crystal & symmetry & functional & computed VBM–CBM gap [eV] & measured \\
\hline
LaMgCu2Ga2 & P-3m1 & DFT-r2SCAN & 0.00 & - \\
NiPtO4 & Cmmm & DFT-HSE06 & 0.45 & - \\
C17H12O3S & P2_1 & DFT-HSE06 & 1.80 & - \\
CuSnBi & F-43m & DFT-HSE06 & 0.00 & - \\
YAmN2 & R-3m & DFT-r2SCAN & 0.00 & - \\
2H-LiTaS2 & - & DFT-HSE06 & 1.14 & - \\
elpasolite Rb2KGaF6 & - & DFT-r2SCAN & 7.11 & - \\
Rb2CoBr2F2 & C2/m & DFT-HSE06 & 4.71 & - \\
CrIr5 & Cmmm & DFT-r2SCAN & 0.00 & - \\
Fr2PdH4 & P4_2/mnm & DFT-HSE06 & 4.25 & - \\
KAcSnO4 & I4mm & DFT-r2SCAN & 3.64 & - \\
GdY2Mg3Pd2Ag & Amm2 & DFT-r2SCAN & 0.00 & - \\
LiCeTe2 & R-3m & r²SCAN+rVV10 & 0.85 & - \\
Y2O2S & Immm & DFT-HSE06 & 4.13 & Y2O2S (P-3m1): band gap 4.7 eV \\
Ta3Fe8Ga & P3m1 & DFT-r2SCAN & 0.00 & - \\
CaLa2Se3 & P-3m1 & r²SCAN+rVV10 & 0.00 & - \\
Li4MgN3H3 & Imm2 & DFT-HSE06 & 4.07 & - \\
In4B6O15 & R3 & DFT-r2SCAN & 4.05 & - \\
Rb3Ce2ZrS6 & C2/m & r²SCAN+rVV10 & 0.00 & - \\
Pb2CuPuO8 & C2/m & DFT-HSE06 & 2.09 & - \\
OF2 & Pnma & DFT-HSE06 & 5.54 & - \\
AgInI4 & I-4 & DFT-HSE06 & 2.82 & - \\
Sr3GaIrO7 & Cm & DFT-r2SCAN & 0.00 & - \\
Ca5Ag12Zn2 & C2/m & DFT-r2SCAN & 0.00 & - \\